Calculated properties

formula, space group, system, experimental value, method, remark, computed band-gap energy [eV]
B2 VRu, Pm-3m, "(110) surface, 6.3 Å film", "bulk VRu (CsCl type, Pm-3m): band gap = 0 eV (a metal, no gap)", HSE12s, -, 0.0
Mn₂Ag₂AsS₆, C2/m, -, -, HSE12, not the ground state, 0.0